Si_2O≡Si• dangling bond with added OH, near the SiO<sub>2</sub>/Si(001) interface, 1.3 Å deep in Si, measured from interface 1
functional: HISS
remark: one site in one model; shallow levels aren't counted; a lower structure may be missing; its depth differs with its charge
q for all E<sub>F</sub> within the Si band gap: 0.00 e